{"formula": "Zr3MoN6", "sg": "Cmc21", "xc": "r2SCAN", "V/N [Å^3/atom]": 12.4}
{"formula": "Ti2CrSn4", "sg": "Cccm", "xc": "r2SCAN", "magnetic moment per atom [Bohr magnetons per atom]": 0.00}